Computed values

| formula | symmetry | theory | incompressibility [GPa] |
|---|---|---|---|
| Co3PtNi4 | Cm | PET-OMat-S (machine-learned potential) | 169 |
| CaNiSi₂ | P6₃/mmc, #194 | HISS | 89 |
| SrPt2Zn3 | Cmcm | PET-OMat-S (machine-learned potential) | 83 |
| PbGe₁₃Si₂ | P3m1, #156 | PET-OMAD-S (machine-learned potential) | 61 |